Simulation summary

| Formula | Case | Theory | Si-C Wiberg bond order (bond to the leaving group) | q_IAO(central Si) [e] | net atomic charge of the leaving C from IAO population analysis [e] |
|---|---|---|---|---|---|
| aqueous TS2 of Si-C bond dissociation in Si(OH)3-CH3 (low-k organosilicate cluster) by HF | 2 further explicit waters, etchant at 1 mol/L, associative path; at this point: Si-C breaks and H transfer | ωB97M-V/SMD//B3LYP-D4 | 0.42 | 1.88 | -0.93 |
| intermediate in the aqueous oxidation of the Si-C bond of Si(OH)F2-CH3 (a cluster model of a low-k organosilicate) by H2O2 | 3 further explicit waters, etchant at 1 mol/L, multistep oxidation; at this point: adduct | ωB97M-V/SMD//B3LYP-D4 | 0.77 | 1.87 | -0.93 |